Simulation summary

crystal  symmetry  system  theory  remark  substitution energy E_sub [eV]
Na2CdBr4  Cmmm  Rb substituting for Na, 1 in 8  BEEF-vdW  doubtful: it includes the strain energy of another functional's geometry  -0.01
BeHg3Te4  P-43m, cubic  substitutional Ga on the Hg site (GaHg), 1 of 12 replaced  r²SCAN  doubtful  -0.04